First-principles data

monoclinic gallium(III) oxide, C-H pair (C_{O}–H_{i}), O site type: 3 × Ga at mean 1.91 Å, spin polarization 1 μB at q = 0 and 0 μB at q = -1 / r²SCAN (remark: one charge is never the lowest (negative U); this method missed its lab check) / charge-state transition level (-/0) referenced to the VBM: 1.70 eV / charge-state transition level (-/0) under the CBM: 1.32 eV
cubic dysprosia, interstitial Pd (Pd_{i}) / G0W0@r²SCAN + r²SCAN relaxation energies (remark: a lower state may be missing; less sure for a partly filled d or f shell; the host's gap may be too narrow; not converged with the cell's size; not checked against measurements) / charge-state transition level (0/+) referenced to the VBM: 2.95 eV
monoclinic InGaZnO4 (IGZO) (space group P2/m), Si-vacancy pair (Si_{Ga}–V_{In}), cation-ordered structure, In site coordinated by 6 O, average distance 2.19 Å, total magnetic moment 1 μB for q = -1 and 0 μB for q = -2 / r²SCAN (remark: this method missed its lab check) / charge-state transition level (2-/-) referenced to the VBM: 0.46 eV / charge-state transition level (2-/-) under the CBM: 1.33 eV
Co atom inserted into amorphous Ga2O3, energetically preferred site of each cell, arithmetic mean over cells / r²SCAN (remark: not checked against measurements; a learned potential made the glass) / charge-state transition level (2+/3+) referenced to the VBM: 0.62 eV
orthorhombic Si2CN4 (silicon carbodiimide nitride) (space group Aea2), interstitial Pd (Pd_{i}) / HSE (remark: a lower state may be missing; less sure for a partly filled d or f shell; the host's gap may be too narrow; this method missed its lab check) / charge-state transition level (+/2+) referenced to the VBM: 0.88 eV / charge-state transition level (+/2+) under the CBM: 4.90 eV / charge-state transition level (0/+) referenced to the VBM: 2.38 eV / charge-state transition level (0/+) under the CBM: 3.40 eV
zincblende gallium antimonide (space group F-43m), Si-vacancy pair (Si_{Sb}–V_{Sb}), charge-state-specific ground-state geometry / HSE (remark: not checked against measurements) / charge-state transition level (0/2+) referenced to the VBM: 0.09 eV / shift per unit pressure of the (+2/0) defect level measured from the valence band edge, ET − EV: -133 meV/GPa / pressure coefficient of the depth of the (+2/0) charge transition level below the conduction band edge: 286 meV/GPa
Ga7AlAs8 (space group F-43m), Sn on As's site, an ordered alloy, on the 16e site with 4 Ga neighbours at a mean 2.46 Å / HSE (remark: spin-orbit coupling matters here, and is left out; may be too deep; not checked against measurements) / charge-state transition level (-/0) referenced to the VBM: 0.42 eV / charge-state transition level (-/0) under the CBM: 1.07 eV
O interstitial in amorphous In-Ga-Zn-O (In:Ga:Zn = 3:1:1), where, in charge state 0, a peroxide bond joins an O lying 2.23 and 2.26 Å from two In atoms to an O lying 2.08 Å from In and 2.14 Å from Ga / r²SCAN (remark: a learned potential made the glass; not checked against measurements, and a related check on crystals missed; one site in one model; includes a lasting rearrangement of the glass) / charge-state transition level (2-/0) referenced to the VBM: 0.96 eV
intralayer interstitial Al in free-standing monolayer WS2 (2H phase) / r²SCAN+rVV10 + SOC (remark: the same atoms are lower as another defect; such values missed their lab check) / charge-state transition level (-/0) referenced to the VBM: 1.21 eV / charge-state transition level (-/0) under the CBM: 0.50 eV / ε(0/-1) − E_vac: -4.51 eV
t-zirconium dioxide, Ca on the Zr site (Ca_{Zr}) / HSE (remark: the host's gap may be too narrow) / charge-state transition level (2-/0) referenced to the VBM: 1.63 eV
cubic lanthana (space group Ia-3), B on the O site (B_{O}) / HSE (remark: r2SCAN misplaces the host's 4f levels; a charge may not be stable; the host's gap may be too narrow) / charge-state transition level (2-/-) referenced to the VBM: 4.73 eV / charge-state transition level (2-/-) under the CBM: 0.21 eV / charge-state transition level (3-/2-) referenced to the VBM: 4.77 eV / charge-state transition level (3-/2-) under the CBM: 0.18 eV
B-tantala, Pt on the Ta site (Pt_{Ta}) / DD-RSH-CAM (remark: spin-orbit coupling matters here, and is left out; less sure for a partly filled d or f shell; an unsure finite-size correction; a charge may not be stable) / charge-state transition level (5-/4-) referenced to the VBM: 5.25 eV / charge-state transition level (5-/4-) under the CBM: 0.39 eV
sapphire (aluminum oxide), Ge-La pair (Ge_{Al}–La_{Al}), charge-state-specific ground-state geometry / r²SCAN (remark: its two charges lie on unlike sites or axes; not checked against measurements) / charge-state transition level (-/+) referenced to the VBM: 4.83 eV / shift per unit pressure of the (+1/-1) defect level measured from the valence band edge, ET − EV: 30 meV/GPa / pressure coefficient of the depth of the (+1/-1) charge transition level below the conduction band edge: 20 meV/GPa
B-niobium(V) oxide, interstitial Cr (Cr_{i}) / DD-RSH-CAM (remark: a lower state may be missing; less sure for a partly filled d or f shell; an unsure finite-size correction; this method missed its lab check) / charge-state transition level (3+/5+) referenced to the VBM: 1.27 eV / charge-state transition level (3+/5+) under the CBM: 3.55 eV
tetragonal ZrSiO4 (zirconium orthosilicate) (space group I4_1/amd), P-P pair (P_{Si}–P_{Si}), charge-state-specific ground-state geometry / HSE (remark: the pair may not be bound; not checked against measurements) / charge-state transition level (0/2+) referenced to the VBM: 5.41 eV / shift per unit pressure of the (+2/0) defect level measured from the valence band edge, ET − EV: 19 meV/GPa / pressure coefficient of the depth of the (+2/0) charge transition level below the conduction band edge: 9 meV/GPa
YAl3N4 (space group Cm), K on Al's site, an ordered alloy, on the 2a site with 4 N neighbours at a mean 1.95 Å / r²SCAN with HSE06 band edges (remark: an unsure finite-size correction; the host's gap may be too narrow) / charge-state transition level (3+/4+) referenced to the VBM: 1.10 eV / charge-state transition level (3+/4+) under the CBM: 2.61 eV